Formula & Space group & System & Method & Remark & Result \\
\hline
β-silicon carbide & - & gallium-on-silicon substitution, total magnetization (μB): 1 for q = 0, 0 for q = -1 & HSE06 & from an extrapolated curve; such barriers missed their lab check, and real ones can be far lower & Marcus electron-capture barrier, q = 0 2.36 eV; classical barrier to hole trapping by the defect in charge state -1, from configuration-coordinate curves 0.00 eV; Marcus barrier for hole capture in charge state -1 0.00 eV \\
α-quartz SiO2 & P3221 & Tc on Si's site, net spin 2 μB at charge +1 and 1 μB at charge 0 & HSE06 & the spin is unsure; such barriers missed their lab check, and real ones can be far lower & Marcus electron-capture barrier, q = +1 2.13 eV; classical barrier to hole trapping by the defect in charge state 0, from configuration-coordinate curves 1.42 eV; Marcus barrier for hole capture in charge state 0 1.05 eV \\
β-gallium oxide & C2/m & selenium-on-oxygen substitution, O site surrounded by 3 Ga atoms averaging 1.91 Å away, m_tot(q = +2) = 0 μB, m_tot(q = +1) = 1 μB & r²SCAN & a lower electronic state was found; one charge is never the lowest (negative U); one vibration describes it poorly; the host also self-traps holes; from an extrapolated curve; such barriers missed their lab check, and real ones can be far lower & Marcus barrier for hole capture in charge state +1 0.13 eV \\